DFT results

Compound; Space group; Case; Functional; Result
Ta2MoSi2C5; P3m1; -; DFT-LDA; average DOS within approximately ±0.4 eV of the Fermi level 0.438 states/eV per atom
Ga3Al2P3Sb2; R3m; S substituting for Sb (next to 4 Ga), 1 in 8; DFT-LDA; average DOS within approximately ±0.4 eV of the Fermi level 0.156 states/eV per atom
silver niobium sulfide AgNbS3; Cmcm; -; r²SCAN; average DOS within approximately ±0.4 eV of the Fermi level 0.066 states/eV per atom
GaB5P6; Cm; neutral boron-on-phosphorus antisite defect (B_P) (site 3 of 6), simulation box of 24 atoms; GGA-PBEsol; average DOS within approximately ±0.4 eV of the Fermi level 0.154 states/eV per atom
MnAl intermetallic; Pm-3m; tantalum incorporated on the aluminum sublattice (Ta_Al), 1 in every 16 substituted; GGA-PBEsol; "average DOS within approximately ±0.4 eV of the Fermi level 0.929 states/eV per atom; electron spin polarization in an energy window around E_F -75.96 %; max. atomic spin moment m_s 1.946 Bohr magnetons"
TaPd2 intermetallic; Immm; antimony incorporated on the tantalum sublattice (Sb_Ta), 1 in every 9 substituted; v2-sregTM; average DOS within approximately ±0.4 eV of the Fermi level 0.595 states/eV per atom
ordered Zr0.5Ti0.5Se2; P2/m; sodium incorporated on the zirconium sublattice (Na_Zr), 1 in every 4 substituted; HSE; average DOS within approximately ±0.4 eV of the Fermi level 0.207 states/eV per atom
ordered Ta2.5Nb0.5Rh; P-4m2; neutral rhodium monovacancy (V_Rh), simulation box of 32 atoms; GGA-PBEsol; average DOS within approximately ±0.4 eV of the Fermi level 0.800 states/eV per atom
A15 Ta3Sn; -; bismuth incorporated on the tantalum sublattice (Bi_Ta), 1 in every 24 substituted; GGA-PBEsol; average DOS within approximately ±0.4 eV of the Fermi level 0.782 states/eV per atom
titanium vanadium carbide TiVC; I-42d; -; GGA-PBEsol; average DOS within approximately ±0.4 eV of the Fermi level 0.562 states/eV per atom
Sr2Cu4AsSb3; P-4m2; neutral arsenic-on-antimony antisite defect (As_Sb) (4-fold site), simulation box of 30 atoms; v2-sregTM; average DOS within approximately ±0.4 eV of the Fermi level 0.320 states/eV per atom
Y8InSn5 intermetallic; I-4; -; SG4; average DOS within approximately ±0.4 eV of the Fermi level 0.610 states/eV per atom